O8 Si3 Sn1 (Pmmm) by r2SCAN+rVV10 -> V/N 8.8 Å³/atom
PdCuZn2 (Fm-3m) by GGA-PBEsol -> bulk elastic modulus 151 GPa
Al7 As3 P2 Sb2 (R3m) by TASK -> hole effective mass m<sub>h</sub>* harmonically averaged over directions 0.312 m0
Co2 Mn1 Sn3 (Cmmm), +2% biaxial strain in the (100) plane, other dimensions held by PBEsol+DMFT -> max. long-lived d moment (PM state) 3.087 μ_B, maximum short-time (τ = 0) d-shell moment 3.315 μ_B
Au4 Ga1 In2 La2 Zn1 (C222) by GGA-PBEsol -> lowest zone-center optical phonon frequency (negative if imaginary) 37.07 cm-1
Li1 Pd5 (Cmmm) by r2SCAN+rVV10 -> electronic density of states near the Fermi level (within about 0.2 eV) 1.072 states/eV per atom
La3Fe2Au2 (C2/m) by PET-OMat-S (machine-learned potential) -> V/N 24.1 Å³/atom
Fe1 V5 (P4/mmm) by GGA-PBEsol -> lowest zone-center optical phonon frequency (negative if imaginary) 112.6 cm-1
Al1 Au1 C2 V4 (P-6m2) by PET-OMat-S (machine-learned potential) -> Hill-averaged shear modulus G<sub>H</sub> 96.28 GPa, Young's modulus E in the Hill approximation 242.6 GPa, C<sub>11</sub> 301.5 GPa, C<sub>12</sub> 88.51 GPa, C<sub>13</sub> 111.2 GPa, C<sub>33</sub> 291.4 GPa
chalcopyrite CdSnAs2 (I-42d), +1% uniaxial strain along [110] by r²SCAN -> elastic strain energy 0.596 meV per atom, tension-positive uniaxial stress 0.673 GPa
Y2CN2O2 (P63/mmc), +2.25% uniaxial strain along [0001] by r²SCAN (remark: without LO-TO splitting) -> highest optical phonon frequency at Γ 2214 cm-1
NiAs-type SnCu (P63/mmc), +4.5% shear strain between [0001] and [11-20] by optB88-vdW -> electronic density of states near the Fermi level (within about 0.2 eV) 0.362 states/eV per atom, avg. Fermi velocity v<sub>F</sub> 11.21 10⁵ m/s, elastic strain energy 4.059 meV per atom, shear stress 1.577 GPa
As1 Cu2 (Fm-3m) by r²SCAN -> electronic density of states near the Fermi level (within about 0.2 eV) 0.387 states/eV per atom, avg. Fermi velocity v<sub>F</sub> 8.116 10⁵ m/s, Drude plasma energy ħω_p averaged over directions 6.778 eV, ρ × λ (directional average) 9.074 10⁻¹⁶ Ω m²
Al1 N7 Sc6 (Immm), +1.6% biaxial strain in the (001) plane by GGA-PBEsol -> elastic strain energy 8.332 meV per atom, mean in-plane stress σ<sub>∥</sub> (positive = tensile) 7.557 GPa
Ag1 Bi1 Br6 Li2 (R3), +2% biaxial strain in the (0001) plane by HSE12s -> calculated minimum direct band gap 4.035 eV
Br1 Cl5 Li2 Sn2 (P1) by GGA-PBEsol -> θ<sub>D</sub> from the mean sound velocity 165.9 K
I4 In2 Pb1 (C2/m) by GGA-PBEsol -> V/N 44.0 Å³/atom
Bi2 S1 Sb2 Se1 Te4 (Cm), +1% uniaxial strain along [001] by r2SCAN+D3(BJ) -> V/N 31.3 Å³/atom
As1 In4 P2 Sb1 (P-42m) by r²SCAN -> C<sub>33</sub> 84.55 GPa, C<sub>44</sub> 37.47 GPa, Poisson's ratio (Voigt–Reuss–Hill average) 0.286, Vickers hardness H<sub>V</sub> from an empirical formula 4.389 GPa, longitudinal wave velocity of the polycrystalline aggregate 4.316 km s⁻¹, aggregate shear-wave velocity V<sub>S</sub> 2.364 km s⁻¹
NbWSiC3 (P3m1) by r²SCAN (remark: without LO-TO splitting) -> highest optical phonon frequency at Γ 751 cm-1
Ga5N2PAs2 (R3m) by HSE -> calculated band gap 0.00 eV
Ca1 Mg1 O2 (Pmmn) by GGA-PBEsol -> V/N 11.5 Å³/atom
Cd1 Hg2 Te6 Zn3 (P3m1) by HSE -> calculated minimum direct band gap 0.817 eV
Bi1 Cu1 O8 W2 (P1), +1% biaxial strain in the (001) plane, other dimensions held by r²SCAN (remark: without LO-TO splitting) -> highest optical phonon frequency at Γ 887 cm-1